Simulation summary

- the aqueous cleavage of the Si-N bond of Si(CH3)3-NHSiH3 (a cluster model of SiCN) by OH⁻ with N(CH3)4⁺, 3 further explicit waters, etchant at 1 mol/L, its parts already together, associative path: r²SCAN-D4/SMD//B3LYP-D4 (remark: this method missed its lab check) Gibbs free energy of the reactant complex relative to the separated reactants at 25 °C 26.7 kJ mol⁻¹, Gibbs energy of activation Δ‡G for TS1 measured from the isolated reactants (formation of the Si-O bond, 25 °C) 81.8 kJ mol⁻¹, free energy of the adduct intermediate relative to the isolated reactants at 25 °C 78.0 kJ mol⁻¹, Gibbs free energy ΔG at 25 °C of the second transition state, in which the Si–N bond breaks and H is transferred, referenced to infinitely separated reactants 85.2 kJ mol⁻¹, Gibbs free energy of the product complex relative to the separated reactants at 25 °C -23.3 kJ mol⁻¹
- tetragonal rutile SnO2, magnesium interstitial, in the q = +2 charge state: DFT-PBEsol magnesium–oxygen distance for the 2 closest oxygen neighbors 1.91 Å, Mg–O stretching force constant for the 2 nearest O neighbors 9.2 eV/Å², Mg–O distance (3rd to 6th nearest O atoms) 2.13 Å, Mg–O stretching force constant for the 3rd to 6th nearest O atoms 1.1 eV/Å²
- amorphous phase of In-Ga-Zn-O with 3:2:1 cation stoichiometry, O atom (bonded to 1 In, 1 Ga and 2 Zn; 3.64 Å from the defect) at interstitial H (charge -1; as a hydroxyl; nearest metals Zn at 2.2 Å, Zn at 2.4 Å, Zn at 2.5 Å, In at 3.0 Å and In at 3.1 Å): HSE06 on r²SCAN geometries (remark: such values missed their lab check; a learned potential made the glass; the structure isn't a minimum in HSE06; it may ionize in a larger cell; metals trap two of the electrons, and in HSE06 such forms are almost never as stable as charge +1) C_Q (e²qQ/h) of ¹⁷O -2.60 MHz
- cubic Y2O3, vacancy on the oxygen sublattice neighboring germanium replacing yttrium, charge -2, spin 1/2, on the Y site with 6 O at a mean 2.28 Å, about C1 symmetry, nucleus: O with 3 Y at 2.15 to 2.23 Å, 3.29 Å from the atom with the most spin: r²SCAN on HSE06 geometries (remark: in a test radical the isotropic part was over 25% off the all-electron value) a_iso(¹⁷O) -18.2 MHz, anisotropic ¹⁷O hyperfine coupling constant b (A∥ = a + 2b) -4.27 MHz
- a single Si adatom on Ta(100): r²SCAN+rVV10 minimum adatom–Ta distance in the ground-state adsorption geometry 2.60 Å, height above the topmost atom of the clean surface at the most stable adsorption site 1.27 Å, Bader charge at the most stable site -1.16 e, unsigned Hirshfeld spin moment of the adatom in its ground-state adsorption site 0.00 Bohr magnetons
- Al(CH3)3* → Al(CH3)2* + CH3* on Ru(10-15) with 7.4 CH3/nm² preadsorbed, surface cell area 1.35 nm²: rev-vdW-DF2 (remark: this method missed its lab check on clean surfaces' barriers; a bond is so stretched that an adsorbate may be little more than its pieces; the layer rearranges into a higher form than its reference, and a lower one may exist; an adsorbed state may be short-lived) transition-state energy relative to the adsorbed reactant 0.21 eV
- monoclinic ZrO2 (P21/c), C on O's site next to Ga on Zr's site, charge +2, spin 1/2, on the O site with 3 Zr at a mean 2.09 Å, about C1 symmetry, nucleus: Ga with 1 C at 1.90 Å and 4 O at 1.93 to 2.04 Å, part of the defect, 1.9 Å from the atom with the most spin: DD-PBE0 on HSE06 geometries (remark: the isotropic part lacks core polarization) isotropic hyperfine parameter a(⁶⁹Ga) 313 MHz, axial hyperfine coupling constant b of ⁶⁹Ga (with A∥ = a + 2b) 14.8 MHz
- TaBr5 on Si-terminated TaSi2(10-12) with a preadsorbed N(CH3)2 density of 3.9 × 10¹⁴ cm⁻², surface cell area 1.53 nm²: rev-vdW-DF2 (remark: it may split as it lands) maximum Ta-Br bond length within the adsorbate 2.53 Å
- reaction Rh(acac)(CO)2* → Rh(acac)(CO)* + CO* on Rh(111) precovered with 7.6 CO per nm², 1.57 nm² cell, acac: acetylacetonate: r²SCAN+rVV10//rev-vdW-DF2 (remark: the same calculation in rev-vdW-DF2 missed its lab check on clean surfaces' barriers; the slab's lower magnetic state isn't used) transition-state energy relative to the adsorbed reactant 0.30 eV, transition-state energy referenced to the vapor-phase reactant -2.67 eV, transition-state destabilisation relative to the clean surface, both energies referenced to the gas (positive = less stable) 1.05 eV
- oxidation of the Si–Ge bond in the SiGe cluster model Si(OH)3-Ge(GeH3)3 by H2O2 in aqueous solution, 1 M etchant, 3 extra explicit solvent waters, competing path to the lowest found, oxidation in multiple steps: r²SCAN-D4/SMD//B3LYP-D4 (remark: this method missed its lab check; ωB97M-V's barriers for Ge and SiGe are far above those from measured etch rates) Gibbs free energy of activation ΔG‡ at 25 °C for the greatest climb from the reactants or any previously reached minimum 56.2 kJ mol⁻¹
- a single Ir adatom on Ti(0001) under 3% of biaxial compression: transition-state theory on r²SCAN+rVV10 with PBEsol's prefactor (remark: not checked against measurements; probably depends on the cell's size; the clean slab's structure differs between functionals) rate constant k_hop(25 °C) per path, easiest direction 2.7e+07 s⁻¹, rate constant k_hop(100 °C) per path, easiest direction 2.6e+08 s⁻¹, rate constant k_hop(250 °C) per path, easiest direction 3.4e+09 s⁻¹, rate constant k_hop(400 °C) per path, easiest direction 1.4e+10 s⁻¹
- the gas-phase dissociative ionization e⁻ + Y(NH2)(OiPr)2 → Y(OiPr)2⁺ + NH2 + 2 e⁻: B2GP-PLYP-D3(BJ)//ωB97X-D3(BJ) (remark: not checked against measurements) thermochemical onset at 0 K 9.30 eV